| Formula | System | Functional | Remark | lg(D / cm² s⁻¹) at 100 °C, Fermi level at E_C, with trapping at charge -1 | lg(D / cm² s⁻¹) at 200 °C, Fermi level at E_C, with trapping at charge -1 | lg(D / cm² s⁻¹) at 300 °C, Fermi level at E_C, with trapping at charge -1 | lg(D / cm² s⁻¹) at 400 °C, Fermi level at E_C, with trapping at charge -1 |
|---|---|---|---|---|---|---|---|
| hydrogen interstitial (H_i) in amorphous Ga-Zn oxide with Ga:Zn = 5:1 | number of atoms: 174, sample index: 6 | r²SCAN + transition-state theory | a learned potential made the glass; the activation energy is too high, to judge by measurements | -23.8 | -18.9 | -15.6 | -13.3 |